Simulation summary

Formula & Symmetry & Theory & Remark & Direct absorption onset at α = 1 μm⁻¹ [eV] & Calculated onset energy in excess of the band gap Eg [eV] & Direct absorption onset at α = 10 μm⁻¹ [eV] & Direct contribution to the absorption coefficient at 589 nm [per μm] & Ideal solar cell efficiency for a 0.5 μm thick absorber with direct absorption only [%] \\
\hline
C2H6NaO3PSe & P2_1/c & r2SCAN+rVV10 shifted to the HSE06 gap & - & 5.36 & 0.20 & 6.62 & 0.00 & 0.0 \\
SrCrCmZrO6 & R3m & r2SCAN+U shifted to the HSE06 gap & - & 4.87 & 0.38 & 6.01 & 0.00 & 0.0 \\
AlSbO3 & P2_12_12_1 & r2SCAN+rVV10 shifted to the HSE06 gap & - & 5.25 & 0.06 & 5.35 & 0.00 & 0.0 \\
TmAgRbCl5 & C2/c & r2SCAN+rVV10 shifted to the HSE06 gap & 4f levels left out & 5.22 & 0.30 & 5.60 & 0.00 & 0.0 \\
Na2Nb2O5Cl2 & I4/mmm & r2SCAN shifted to the HSE06 gap & - & 3.79 & 0.91 & 4.03 & 0.00 & 0.3 \\
ThAgCsSe3 & Cmcm & r2SCAN+rVV10 shifted to the HSE06 gap & - & 3.07 & 0.29 & 3.59 & 0.00 & 4.1 \\
PuCaNa2F8 & I-4m2 & r2SCAN shifted to the HSE06 gap & - & 6.02 & 2.11 & 6.27 & 0.00 & 0.0 \\
Li6CaCeO6 & P-31c & r2SCAN shifted to the HSE06 gap & - & 4.71 & 0.19 & 5.03 & 0.00 & 0.0 \\
Pb3Si2O7 & R-3c & r2SCAN shifted to the HSE06 gap & - & 4.04 & 0.32 & 4.49 & 0.00 & 0.0 \\
GdLi4SbO6 & C2 & r2SCAN shifted to the HSE06 gap & - & 5.12 & 0.21 & 5.93 & 0.00 & 0.0 \\
C19H15BrO3 & P-1 & r2SCAN+rVV10 shifted to the HSE06 gap & - & 3.06 & 0.03 & 3.21 & 0.00 & 3.9 \\
KRb2SbF6 & R3 & r2SCAN shifted to the HSE06 gap & - & 5.92 & 0.02 & 5.95 & 0.00 & 0.0 \\
DySeO3Cl & Pnma & r2SCAN shifted to the HSE06 gap & 4f levels left out & 6.11 & 0.08 & 6.14 & 0.00 & 0.0 \\
Ba8Hf3Sb4O24 & I4/mmm & r2SCAN shifted to the HSE06 gap & - & 5.67 & 0.46 & 6.37 & 0.00 & 0.0 \\
Li5AlCl8 & Cmmm & r2SCAN shifted to the HSE06 gap & - & 6.91 & 0.13 & 8.27 & 0.00 & 0.0 \\
RaNaBO3 & C2/m & r2SCAN shifted to the HSE06 gap & - & 5.75 & 0.52 & 7.54 & 0.00 & 0.0 \\